Simulation summary

Task: estimate the r2SCAN+U result for Er2Cu(SO4)2(TeO3)2 [P-1].
Answer: average QTAIM charge of Er 2.32 e, average QTAIM charge of Cu 1.27 e, average QTAIM charge of Te 2.43 e, average QTAIM charge of S 4.09 e and average QTAIM charge of O -1.35 e